DFT results

GGA-PBE run on GaAlO3 (R32), neutral Ga vacancy, 40-atom cell finished: net spin magnetic moment per cell = 3 μ_B, largest atomic spin magnetic moment = 0.406 μ_B